Computed values

The Ga-F pair (Ga_Zr–F_O) in baddeleyite (O2Zr) (charge +1, spin 1/2, on the O site with 3 Zr at a mean 2.09 Å, about C1 symmetry, nucleus: Zr with 7 O at 2.04 to 2.33 Å, 2.33 Å from the atom with the most spin) was studied in r²SCAN on HSE06 geometries (remark: a lower, rearranged state exists; the isotropic part lacks core polarization; in a test radical the isotropic part was over 25% off the all-electron value), where its b(⁹¹Zr) (axial hf coupling, A∥ = a + 2b) equals 0.32 MHz.
The Ti-Al pair (Ti_Hf–Al_Hf) in HfZrO4 (hafnium zirconium oxide) [Pc] (polar orthorhombic phase, Hf and Zr in alternate (001) planes, charge 0, spin 1/2, about C1 symmetry, nucleus: Zr with 7 O at 2.01 to 2.28 Å, 2.25 Å from the atom with the most spin) was studied in r²SCAN on HSE06 geometries (remark: a lower, rearranged state exists; the isotropic part lacks core polarization; in a test radical the isotropic part was over 25% off the all-electron value), where its b(⁹¹Zr) (axial hf coupling, A∥ = a + 2b) equals -0.51 MHz.